Computed values

Q: What does r2SCAN+rVV10 shifted to the HSE06 gap give for Ca$_4$AsTe$_2$Cl in P2/m, no. 10?
A: The calculated onset above band gap is 0.14 eV, the onset of direct absorption at 10 per μm is 2.97 eV, the direct absorption at 589 nm is 1.4 per μm and the efficiency of an ideal solar cell 0.5 μm thick by direct absorption is 22.6 %.

Q: What does r2SCAN shifted to the HSE06 gap give for Bi$_4$MgO$_8$ in P-1, no. 2?
A: The calculated onset above band gap is 0.18 eV, the onset of direct absorption at 10 per μm is 2.26 eV, the direct absorption at 589 nm is 4.4 per μm and the efficiency of an ideal solar cell 0.5 μm thick by direct absorption is 22.1 %.

Task: estimate the r2SCAN shifted to the HSE06 gap result for NaLi2PSe4 in I-42m.
Answer: calculated onset above band gap 0.88 eV, onset of direct absorption at 10 per μm 3.70 eV, direct absorption at 589 nm 0.00 per μm and efficiency of an ideal solar cell 0.5 μm thick by direct absorption 3.3 %

Task: estimate the r2SCAN shifted to the HSE06 gap with spin–orbit coupling result for RbKPb2Sb2 in P3m1.
Answer: calculated onset above band gap 0.05 eV, onset of direct absorption at 10 per μm 1.24 eV, direct absorption at 589 nm 28 per μm and efficiency of an ideal solar cell 0.5 μm thick by direct absorption 5.2 %

Task: estimate the r2SCAN shifted to the HSE06 gap result for La$_2$PH$_2$I in P-3m1, no. 164.
Answer: calculated onset above band gap 0.51 eV, onset of direct absorption at 10 per μm 2.57 eV, direct absorption at 589 nm 0.00 per μm and efficiency of an ideal solar cell 0.5 μm thick by direct absorption 12.8 %

Q: What does r2SCAN shifted to the HSE06 gap give for EuHo$_2$S$_4$ in Pnma, no. 62 (remark: 4f levels left out)?
A: The calculated onset above band gap is 0.00 eV, the onset of direct absorption at 10 per μm is 2.65 eV, the direct absorption at 589 nm is 7.6 per μm and the efficiency of an ideal solar cell 0.5 μm thick by direct absorption is 29.8 %.

Q: What does r2SCAN shifted to the HSE06 gap give for AuInGeSe$_3$ in Cmcm, no. 63?
A: The calculated onset above band gap is 0.62 eV, the onset of direct absorption at 10 per μm is 2.06 eV, the direct absorption at 589 nm is 16 per μm and the efficiency of an ideal solar cell 0.5 μm thick by direct absorption is 20.2 %.

Q: What does r2SCAN+U shifted to the HSE06 gap give for orthorhombic BiMnO$_3$?
A: The calculated onset above band gap is 0.54 eV, the onset of direct absorption at 10 per μm is 2.52 eV, the direct absorption at 589 nm is 0.42 per μm and the efficiency of an ideal solar cell 0.5 μm thick by direct absorption is 19.0 %.

Q: What does r2SCAN+rVV10 shifted to the HSE06 gap give for Rb4HgAs2 in R-3m?
A: The calculated onset above band gap is 0.78 eV, the onset of direct absorption at 10 per μm is 2.47 eV, the direct absorption at 589 nm is 1.5 per μm and the efficiency of an ideal solar cell 0.5 μm thick by direct absorption is 15.4 %.

Task: estimate the r2SCAN+rVV10 shifted to the HSE06 gap result for BiAuF8 in P21/m.
Answer: calculated onset above band gap 0.04 eV, onset of direct absorption at 10 per μm 2.83 eV, direct absorption at 589 nm 0.00 per μm and efficiency of an ideal solar cell 0.5 μm thick by direct absorption 8.6 %

Task: estimate the r2SCAN+rVV10 shifted to the HSE06 gap result for As$_2$TeSe$_2$ in R-3m, no. 166.
Answer: calculated onset above band gap 0.06 eV, onset of direct absorption at 10 per μm 1.06 eV, direct absorption at 589 nm 100 per μm and efficiency of an ideal solar cell 0.5 μm thick by direct absorption 17.9 %

Task: estimate the r2SCAN+U+rVV10 shifted to the HSE06 gap result for Cs$_2$TlTiCl$_6$ in P-1, no. 2.
Answer: calculated onset above band gap 0.25 eV, onset of direct absorption at 10 per μm 4.81 eV, direct absorption at 589 nm 0.00 per μm and efficiency of an ideal solar cell 0.5 μm thick by direct absorption 1.4 %

Q: What does r2SCAN shifted to the HSE06 gap give for NaPuO3 in Pnma?
A: The calculated onset above band gap is 0.22 eV, the onset of direct absorption at 10 per μm is 2.63 eV, the direct absorption at 589 nm is 0.36 per μm and the efficiency of an ideal solar cell 0.5 μm thick by direct absorption is 18.0 %.

Q: What does r2SCAN shifted to the HSE06 gap give for Tl$_2$Ca$_2$PuO$_6$ in C2/m, no. 12?
A: The calculated onset above band gap is 0.88 eV, the onset of direct absorption at 10 per μm is 4.05 eV, the direct absorption at 589 nm is 0.00 per μm and the efficiency of an ideal solar cell 0.5 μm thick by direct absorption is 4.7 %.

Task: estimate the r2SCAN+rVV10 shifted to the HSE06 gap result for C16H15ClN4O2 in P-1.
Answer: calculated onset above band gap 0.00 eV, onset of direct absorption at 10 per μm 2.75 eV, direct absorption at 589 nm 0.00 per μm and efficiency of an ideal solar cell 0.5 μm thick by direct absorption 6.8 %

Q: What does r2SCAN+rVV10 shifted to the HSE06 gap give for MgHgCd2Se4 in I-42m?
A: The calculated onset above band gap is 0.03 eV, the onset of direct absorption at 10 per μm is 2.83 eV, the direct absorption at 589 nm is 5.5 per μm and the efficiency of an ideal solar cell 0.5 μm thick by direct absorption is 29.0 %.

Q: What does r2SCAN+rVV10 shifted to the HSE06 gap give for In$_7$Te$_{10}$ in R32, no. 155?
A: The calculated onset above band gap is 0.08 eV, the onset of direct absorption at 10 per μm is 2.56 eV, the direct absorption at 589 nm is 3.9 per μm and the efficiency of an ideal solar cell 0.5 μm thick by direct absorption is 25.0 %.

Task: estimate the r2SCAN+rVV10 shifted to the HSE06 gap result for K$_2$BaCdAs$_2$ in Pmc2$_1$, no. 26.
Answer: calculated onset above band gap 0.14 eV, onset of direct absorption at 10 per μm 2.08 eV, direct absorption at 589 nm 11 per μm and efficiency of an ideal solar cell 0.5 μm thick by direct absorption 22.2 %

Task: estimate the r2SCAN+rVV10 shifted to the HSE06 gap result for Ag$_2$CuCl$_2$F in Cmc2$_1$, no. 36.
Answer: calculated onset above band gap 0.44 eV, onset of direct absorption at 10 per μm 2.88 eV, direct absorption at 589 nm 0.018 per μm and efficiency of an ideal solar cell 0.5 μm thick by direct absorption 12.1 %

Task: estimate the r2SCAN shifted to the HSE06 gap result for Na$_2$PtIr$_2$S$_6$ in C2/m, no. 12.
Answer: calculated onset above band gap 0.11 eV, onset of direct absorption at 10 per μm 2.18 eV, direct absorption at 589 nm 6.6 per μm and efficiency of an ideal solar cell 0.5 μm thick by direct absorption 21.7 %

Task: estimate the r2SCAN shifted to the HSE06 gap result for Zr$_2$RuPdSb$_2$ in I-42d, no. 122.
Answer: calculated onset above band gap 0.63 eV, onset of direct absorption at 10 per μm 2.15 eV, direct absorption at 589 nm 7.4 per μm and efficiency of an ideal solar cell 0.5 μm thick by direct absorption 17.9 %

Q: What does r2SCAN+U shifted to the HSE06 gap give for yavapaiite-type BaMo(PO$_4$)$_2$?
A: The calculated onset above band gap is 1.43 eV, the onset of direct absorption at 10 per μm is 3.82 eV, the direct absorption at 589 nm is 0.57 per μm and the efficiency of an ideal solar cell 0.5 μm thick by direct absorption is 6.1 %.

Q: What does r2SCAN shifted to the HSE06 gap give for KAg$_2$SnF$_8$ in P2/m, no. 10?
A: The calculated onset above band gap is 0.01 eV, the onset of direct absorption at 10 per μm is 1.39 eV, the direct absorption at 589 nm is 9.3 per μm and the efficiency of an ideal solar cell 0.5 μm thick by direct absorption is 23.3 %.

Q: What does r2SCAN+rVV10 shifted to the HSE06 gap give for GdPSe$_3$S in P-1, no. 2?
A: The calculated onset above band gap is 0.55 eV, the onset of direct absorption at 10 per μm is 3.28 eV, the direct absorption at 589 nm is 0.00 per μm and the efficiency of an ideal solar cell 0.5 μm thick by direct absorption is 10.7 %.